Calculated properties

* CH2NH/Ru(10-11): rev-vdW-DF2 d_min(C–Ru), adsorbate C to surface Ru 2.14 Å, d_min(H–Ru), adsorbate H to surface Ru 1.89 Å, d_min(N–Ru), adsorbate N to surface Ru 2.08 Å, maximum C-H bond length within the adsorbate 1.19 Å, C–N bond length in the adsorbate 1.44 Å, N–H bond length in the adsorbate 1.03 Å